{"formula": "MoGeSi", "sg": "Pmn2_1, #31", "xc": "r²SCAN", "density of states within about 0.4 eV of the Fermi level [states/eV per atom]": 0.111}
{"formula": "SiGe", "sg": "Imm2, #44", "case": "(0 1 0) surface, H-passivated thin film, t = 5.9 Å", "xc": "PBE", "electron affinity [eV]": 3.2}